## Ra3Ga2O5Br2 in I4/mmm, no. 139
r2SCAN+rVV10 results
computed band-gap energy: 1.13 eV

## Ca2O(OH)2 in R-3m
r2SCAN+rVV10 results
computed band-gap energy: 4.82 eV

## SrZnSnS4 in I-4
r2SCAN results
computed band-gap energy: 2.66 eV
observed: SrZnSnS4 (orthorhombic, Fdd2): band gap 2.83 eV

## CrTiO5 in Cc, no. 9
r2SCAN+rVV10 results
computed band-gap energy: 2.03 eV